At the evGW@r²SCAN level, Ca2MgS3 (space group P-3m1) shows a computed maximum bandgap in the neighbourhood of the Fermi energy of 4.913 eV and a computed HOMO-LUMO energy gap ΔE$_{HL}$ of 4.913 eV.